mTASK predicts that CaSn2S3 [P-3m1] has a median of the optical transition energies of 4.502 eV.